- hexagonal La2O3 (P-3m1), Y on La's site next to Y on La's site, charge -1, spin 1/2, about C1 symmetry, nucleus: La with 7 O at 2.31 to 2.77 Å, 6.65 Å from the atom with the most spin: PBEsol on HSE06 geometries (remark: the defect's images may have set the spin's place; the isotropic part lacks core polarization) isotropic ¹³⁹La hyperfine coupling a 13.7 MHz, axial ¹³⁹La hyperfine coupling b (A∥ = a + 2b) -0.34 MHz
- baddeleyite-type HfO2, N–La complex (N_O–La_Hf), charge -1, spin 1/2, on the O site with 4 Hf at a mean 2.20 Å, about C1 symmetry, nucleus: La with 6 O at 2.23 to 2.44 Å and 1 N at 2.42 Å, part of the defect, 2.42 Å from the atom with the most spin: PBEsol on HSE06 geometries (remark: this charge is never the stable one; the isotropic part lacks core polarization) isotropic ¹³⁹La hyperfine coupling a 91.9 MHz, axial ¹³⁹La hyperfine coupling b (A∥ = a + 2b) 83.0 MHz
- zircon (ZrSiO4), La-on-Zr substitution, charge 0, spin 1/2, about C1 symmetry, nucleus: La with 8 O at 2.32 to 2.48 Å, part of the defect, 4.87 Å from the atom with the most spin: PBEsol on HSE06 geometries (remark: the defect's images may have set the spin's place; the isotropic part lacks core polarization) isotropic ¹³⁹La hyperfine coupling a 5.14 MHz, axial ¹³⁹La hyperfine coupling b (A∥ = a + 2b) 14.6 MHz
- HfZrO4 (Pc), La on Zr's site next to Ta on Hf's site, polar orthorhombic phase, Hf and Zr in alternate (001) planes, charge -1, spin 1/2, about C1 symmetry, nucleus: La with 8 O at 2.25 to 2.93 Å, part of the defect, 3.74 Å from the atom with the most spin: DD-PBE0 on HSE06 geometries (remark: hardly checked against measurements for such a metal; the isotropic part lacks core polarization) isotropic ¹³⁹La hyperfine coupling a -0.32 MHz, axial ¹³⁹La hyperfine coupling b (A∥ = a + 2b) 0.44 MHz